DFT results

* CuRh3Mg4 (space group I4/mmm, No. 139), (1 0 0) slab, slab thickness = 8.7 Å: r²SCAN+rVV10 DOS within ~0.2 eV of EF 0.379 states/eV per atom
* AlFeRuTi (space group F-43m, No. 216), (1 1 0) slab, slab thickness = 4.2 Å: BEEF-vdW (remark: doubtful) DOS within ~0.2 eV of EF 0.902 states/eV per atom, spin polarisation near the Fermi level -50.59 %, maximum site-projected spin moment 1.864 μ_B